Calculated properties

Q: What does HSE06 on r2SCAN+rVV10 geometries give for α-PbO2-type TiO2 with 1 Mg for Ti and 1 W for Ti in 8 formula units (lowest arrangement found, stress-free) (remark: the same calculation in r2SCAN+rVV10 missed its lab check; these methods wrongly put other TiO2 phases below rutile; the α-PbO2-type cell's phonons weren't tested)?
A: The total-energy difference (this phase minus rutile) is -10.5 meV per formula unit.

Q: What does DLPNO-CCSD(T)/CBS//B3LYP-D4 plus ωB97M-V/SMD solvation give for the aqueous reaction SiH(NH2)2(NHSiH3) + H3PO4 → SiH3(NH2) + P(O)(OH)2(OSiH(NH2)2) (undissociated molecules at 1 mol/L in pure water, no explicit solvent) (remark: checked against only a few measurements)?
A: The free-energy change ΔG from reactants to products at 25 °C is -58.7 kJ mol⁻¹.

Task: estimate the rev-vdW-DF2 on r2SCAN+rVV10 geometries result for the reaction Si-N + HBr → Si-Br + H-N of one molecule with one Si-N bond in hydrogenated amorphous silicon nitride (SiN:H) with 20% H (modelled as Si44N62H26) (at one 1.79 Å bond picked for a low transition state, with the attacked Si bonded to 1 H and 3 N, and the leaving N to 1 H and 2 Si at angles of 119° and 126° to the bond) (remark: the same calculation in r2SCAN+rVV10 missed its lab check on reaction energies; the glass is a bond-switching model; the molecule falls apart with no barrier; the attacked bond doesn't fully break; includes a lasting rearrangement of the glass).
Answer: energy of reaction from the separated gas molecule and glass, negative when energetically favored -0.59 eV

Q: What does rev-vdW-DF2//r2SCAN+rVV10 give for the reaction O-[C4H12NSi]* + Hf(NEtMe)4 → O-Hf(NEtMe)3* + [C4H12NSi]NEtMe (Hf(NEtMe)4 = tetrakis(ethylmethylamido)hafnium) at a full inhibitor layer of bis(dimethylamino)dimethylsilane (bound by SiMe2(NMe2)2 + H* → SiC4H12N* + C2H7N; 2.1 per nm²) on amorphous SiO$_{2}$ with 4.1 OH/nm² (1.45 nm² periodic slab model) (remark: not checked against measurements; one patch of a glass that a learned potential made; the slab has a lower form)?
A: The ΔE$_{rxn}$ (separated reactants → adsorbed products) is 0.54 eV.

Task: estimate the ωB97X-D3(BJ) result for the gas-phase reaction between Al(CH$_{3}$)$_{3}$ and SiCl$_{2}$ yielding the insertion product Al(SiCl$_{2}$CH$_{3}$)(CH$_{3}$)$_{2}$.
Answer: Al···C separation in the product after cleavage of this bond 3.79 Å, product Mayer bond order for the broken aluminum–carbon bond 0.00, d(Al–Si) of the new bond in the product 2.44 Å, Mayer's bond order for the new aluminum-silicon bond in the reaction product 0.81, d(Si–C) of the new bond in the product 1.86 Å and Mayer's bond order for the new silicon-carbon bond in the reaction product 1.15

Task: estimate the B2GP-PLYP-D3(BJ)//ωB97X-D3(BJ) result for the gas-phase ion-pair formation e⁻ + TeH(OSiMe3) → TeH⁻ + OSiMe3⁺ (rearranged) + e⁻ (remark: not checked against measurements).
Answer: 0 K thermochemical limit for the reaction 6.66 eV

Q: What does r2SCAN give for ZnO:Sr (4.17 cat%), layered hexagonal structure with the layers fixed flat (cell and ions relaxed to zero stress, single Zn$_{46}$Sr$_{2}$O$_{48}$ SQS cell) (remark: not checked against measurements)?
A: The energy difference from the wurtzite phase, E − E$_{wurtzite}$ is 126.5 meV per formula unit.

Task: estimate the HSE06 on r2SCAN geometries result for an O atom (bonded to 1 Ga and 2 Zn; 3.56 Å from the defect) at interstitial H (charge +1; as a hydroxyl; nearest metals Ga at 2.4 Å, Zn at 2.6 Å, In at 2.6 Å, Ga at 3.1 Å and Ga at 3.5 Å) in amorphous In-Ga-Zn oxide (In:Ga:Zn = 1:1:4) (remark: such values missed their lab check; a learned potential made the glass).
Answer: oxygen-17 quadrupolar coupling C_Q 5.37 MHz

Task: estimate the r2SCAN result for a Ga atom (bonded to 4 O; 1.80 Å from the defect) at an O vacancy (charge 0; the missing O was bonded to 2 Ga and 1 Zn; nearest metals Ga at 1.7 Å, Ga at 1.8 Å, Zn at 1.9 Å, Zn at 2.9 Å and Zn at 3.6 Å) in amorphous InGaZnO$_{4}$ with a low mass density of 5.24 g cm⁻³ (remark: such values missed their lab check; a learned potential made the glass).
Answer: NQCC C_Q for Ga-71 -18.6 MHz and electric-field-gradient (EFG) asymmetry η 0.83

Task: estimate the transition-state theory on optB88-vdW//r2SCAN+rVV10 (no better than guessing on published processes) result for the initial uptake of bis(cyclopentadienyl)ruthenium after the inhibitor trimethoxy(propyl)silane (100 Pa; a layer with a one-molecule gap in each cell wherever it stays) on bare TiN(100) versus amorphous Si3N4 with 4.3 NH2 and 4.3 NH per nm² (precursor at 10 Pa) (remark: r2SCAN+rVV10 missed its lab check on sticking probabilities; first steps on ideal surfaces, not a film's selectivity; one patch of a glass that a learned potential made; the slab has a lower form; this approach missed its lab check on selectivity).
Answer: log10 of the uptake rate on TiN(100) over that on Si$_{3}$N$_{4}$ at 150 °C 21.4

Task: estimate the binary-encounter-Bethe (BEB) theory on Hartree-Fock orbitals with an ωB97M-V threshold result for gaseous ZrH2Cl2 (name: dichlorodihydridozirconium) (remark: not checked against measurements; Hartree-Fock's electronic state may differ from DFT's).
Answer: maximum of the total ionization cross section σ$_{ion}$(E) for electron collisions 10.9 Å² and electron energy at the ionization cross section maximum 70 eV

Task: estimate the RPBE//rev-vdW-DF2 result for SiCl(CH$_{3}$)$_{2}$* → Si(CH$_{3}$)$_{2}$* + Cl* on Cu(111) (remark: not checked against measurements).
Answer: energy of reaction with all species adsorbed separately 0.23 eV